First-principles data

Within hybrid DFT (HSE06), a random alloy of HfS1.481Se0.519 (space group P-3m1) is found to have a theoretical band-gap energy (incl. SOC) of 1.60 eV, a theoretical min. direct E$_g$ (sampled k-points) of 2.61 eV and a theoretical E$_g$ bowing factor of 0.28 eV.

Within DFT (r2SCAN), Ta4MoC4 (space group I4/m) is found to have a theoretical band-gap energy (incl. SOC) of 0.00 eV.